Computed values

Task: estimate the RPBE result for Ru_{Al} in Al3Ti (space group I4/mmm, no. 139) (the 2b Al site, D022 structure) (remark: not checked against measurements).
Answer: formation energy relative to that of Ru's most stable site (extreme Al-rich limit, where a native defect costs no energy) 2.91 eV, formation energy relative to that of Ru's most stable site (extreme Ti-rich limit, where a native defect costs no energy) 0.60 eV and formation energy relative to that of Ru's most stable site (chemical potentials midway between their two extremes) 1.71 eV